Formula	System	Functional	Remark	Result
a 5-layer stack of WS2 in AbA CaC AbA CaC AbA stacking	sites lettered from the bottom, anions in capitals	r²SCAN+rVV10	not checked against measurements	interlayer binding energy (per interface) 22.31 meV/Å²
7-layer stack of H-MoTe2 in AbA BcB CaC AbA BcB CaC AbA stacking	stacking listed bottom to top, anions in uppercase	DFT-LDA	not checked against measurements; the LDA lacks long-range dispersion	interlayer binding energy (per interface) 13.66 meV/Å²
a 5-layer stack of WSe2 in AbA CaC AbA CaC AbA stacking	sites lettered from the bottom, anions in capitals	r²SCAN+rVV10	not checked against measurements	interlayer binding energy (per interface) 21.87 meV/Å²
monolayer PtS2 on a polar monolayer of α-In2Se3	2×2 on √3×√3 cells, rotated by 30°, the polar layer strained to fit, the polar layer's dipole towards PtS2, which lies on its fourfold side	r²SCAN+rVV10	not checked against measurements	interlayer binding energy 12.99 meV/Å²; interlayer spacing between the facing atomic planes 3.380 Å; electrostatic potential step (vacuum above minus below) 1.244 V; electron transfer from the polar layer to PtS2 2.59 ×10¹² cm⁻²
2L MoS₂ (R-type, AbA BcB → AbA CaC sliding)	εxx = εyy = +1%, atomic planes listed from the bottom, A/B/C for anions and a/b/c for cations	rev-vdW-DF2	not checked against measurements; sensitive to the choice of valence shells	interlayer binding energy 22.36 meV/Å²; sliding barrier 16.88 meV per unit cell; sliding barrier per area 1.910 meV/Å²; peak interlayer shear stress 525 MPa
5-layer stack of BN in Ab Ca Bc Cb Ba stacking	stacking listed bottom to top, anions in uppercase	DFT-LDA	not checked against measurements; the LDA lacks long-range dispersion	interlayer binding energy (per interface) 10.24 meV/Å²
ML HfS₂ atop polar ML CuInP₂S₆	√3×√3/1×1 supercell, twist angle 30°, polar layer strained to match, its polarization pointing toward HfS₂, which is on its Cu side	optB86b-vdW	not checked against measurements	interlayer binding energy 21.98 meV/Å²; interlayer spacing between the facing atomic planes 3.020 Å; electrostatic potential step (vacuum above minus below) 0.444 V
4-layer stack of InSe in AbbA BccB CaaC BccB stacking	stacking listed bottom to top, anions in uppercase	DFT-LDA	not checked against measurements; the LDA lacks long-range dispersion	interlayer binding energy (per interface) 10.21 meV/Å²
single-layer BN stacked on polar single-layer Al₂Se₃ with the α-In₂Se₃ structure	√7×√7 on √3×√3 cells, rotated by 11°, the polar layer strained to fit, the polar layer's dipole towards BN, which lies on its fourfold side	r²SCAN+rVV10	not checked against measurements	interlayer binding energy 14.01 meV/Å²; interlayer spacing between the facing atomic planes 3.520 Å; electrostatic potential step (vacuum above minus below) 1.983 V; electron transfer from the polar layer to BN -4.14 ×10¹² cm⁻²
bilayer of α-In2Se3-type In2S3 (fourfold side up) on α-In2Se3-type In2S3 (fourfold side down) sliding from AbBcA BaCcB to AbBcA CbAaC stacking	stacking listed bottom to top, anions in uppercase	DFT-LDA	not checked against measurements; a layer's own planes slip at some shifts, so it may keep its form only by symmetry; the LDA lacks long-range dispersion	interlayer binding energy 10.14 meV/Å²
an antiparallel bilayer of GaS sliding from AbbA BaaB to AbbA CbbC stacking	sites lettered from the bottom, anions in capitals	optB86b-vdW	not checked against measurements; sensitive to the choice of valence shells	interlayer binding energy (in AbbA CbbC stacking) 19.06 meV/Å²; sliding barrier (out of AbbA CbbC stacking) 13.30 meV per unit cell; sliding barrier per area (out of AbbA CbbC stacking) 1.191 meV/Å²; sliding barrier (out of AbbA BaaB stacking) 12.86 meV per unit cell; peak interlayer shear stress (out of AbbA CbbC stacking) 298 MPa
ML SnS₂ atop polar ML CuInP₂Se₆	√3×√3/1×1 supercell, twist angle 30°, polar layer strained to match, its polarization pointing toward SnS₂, which is on its Cu side	rev-vdW-DF2	not checked against measurements	interlayer binding energy 18.61 meV/Å²; interlayer spacing between the facing atomic planes 3.060 Å; electrostatic potential step (vacuum above minus below) 0.04 V
bilayer of H-MoSTe (S-Mo-Te from the bottom) on WSe2 sliding from AbA BcB to AbA CaC stacking	site order bottom to top, uppercase = anion, coherently strained layers	DFT-LDA	not checked against measurements; the LDA lacks long-range dispersion	interlayer binding energy (in AbA BcB stacking) 14.61 meV/Å²
ML GaS atop polar ML CuInP₂S₆	√3×√3/1×1 supercell, twist angle 30°, polar layer strained to match, its polarization pointing toward GaS, which is on its Cu side	r²SCAN+rVV10	not checked against measurements	interlayer binding energy 16.67 meV/Å²; interlayer spacing between the facing atomic planes 3.170 Å; electrostatic potential step (vacuum above minus below) 0.573 V; electron transfer from the polar layer to GaS -0.49 ×10¹² cm⁻²
an antiparallel bilayer of CdI2-type PbCl2 on InSe sliding from AbbA BaC to AbbA CbA stacking	sites lettered from the bottom, anions in capitals, strained to a common lattice	DFT-LDA	not checked against measurements; the LDA lacks long-range dispersion	interlayer binding energy (in AbbA BaC stacking) 8.25 meV/Å²
antiparallel SnSe₂/HfSe₂ heterobilayer (SnSe₂ on top) sliding from AbC AcB to AbC BaC stacking	site order bottom to top, uppercase = anion, coherently strained layers	rev-vdW-DF2	not checked against measurements; sensitive to the choice of valence shells	interlayer binding energy (in AbC AcB stacking) 18.36 meV/Å²; sliding barrier (out of AbC AcB stacking) 20.03 meV per unit cell; sliding barrier per area (out of AbC AcB stacking) 1.616 meV/Å²; sliding barrier (out of AbC BaC stacking) 8.76 meV per unit cell; peak interlayer shear stress (out of AbC AcB stacking) 344 MPa
a bilayer of α-In2Se3 (fourfold side down) on α-In2Se3 (fourfold side up) sliding from AcBbA BcCaB to AcBbA CaAbC stacking	at +1% biaxial strain, sites lettered from the bottom, anions in capitals	rev-vdW-DF2	not checked against measurements; a layer's own planes slip at some shifts, so it may keep its form only by symmetry; sensitive to the choice of valence shells	interlayer binding energy 15.72 meV/Å²; peak interlayer shear stress 319 MPa
ML WS₂ atop polar ML CuInP₂Se₆	2×2 WS₂ on the Cu-free side of a 1×1 polar layer, the latter strained to match with its dipole pointing away from the interface	rev-vdW-DF2	not checked against measurements	interlayer binding energy 17.45 meV/Å²; interlayer spacing between the facing atomic planes 3.350 Å; electrostatic potential step (vacuum above minus below) -0.380 V
4-layer-thick MoSe₂ nanosheet with an AbA BcB CaC AcA stacking pattern	stacking listed bottom to top, anions in uppercase	r²SCAN+rVV10	not checked against measurements	interlayer binding energy (per interface) 21.85 meV/Å²; electrostatic potential step (vacuum above minus below) -98.9 mV; out-of-plane 2D polarization (positive upward) -0.876 pC/m
antiparallel bilayer of GaS on H-MoTe2 sliding from AbA BaaB to AbA CbbC stacking	site order bottom to top, uppercase = anion, coherently strained layers	DFT-LDA	not checked against measurements; the LDA lacks long-range dispersion	interlayer binding energy (in AbA BaaB stacking) 10.86 meV/Å²
a bilayer of α-In2Se3-type Ga2Se3 (fourfold side up) on α-In2Se3-type Ga2Se3 (fourfold side down) sliding from AbBcA BaCcB to AbBcA CbAaC stacking	sites lettered from the bottom, anions in capitals	rev-vdW-DF2	not checked against measurements; sensitive to the choice of valence shells	interlayer binding energy 17.54 meV/Å²; peak interlayer shear stress 333 MPa
a 3-layer stack of GaSe in AbbA BaaB AbbA stacking	sites lettered from the bottom, anions in capitals	DFT-LDA	not checked against measurements; the LDA lacks long-range dispersion	interlayer binding energy (per interface) 8.81 meV/Å²
monolayer GaSe on a polar monolayer of α-In2Se3-type Ga2Se3	1×1 on 1×1 cells, the polar layer strained to fit, the polar layer's dipole away from GaSe, which lies on its sixfold side	r²SCAN+rVV10	not checked against measurements	interlayer binding energy 15.95 meV/Å²; interlayer spacing between the facing atomic planes 3.250 Å; electrostatic potential step (vacuum above minus below) -1.239 V; electron transfer from the polar layer to GaSe -1.34 ×10¹² cm⁻²
single-layer BN stacked on polar single-layer In₂Te₃ with the α-In₂Se₃ structure	√3×√3 on 1×1 cells, rotated by 30°, the polar layer strained to fit, the polar layer's dipole towards BN, which lies on its fourfold side	rev-vdW-DF2	not checked against measurements	interlayer binding energy 13.82 meV/Å²; interlayer spacing between the facing atomic planes 3.580 Å; electrostatic potential step (vacuum above minus below) 1.029 V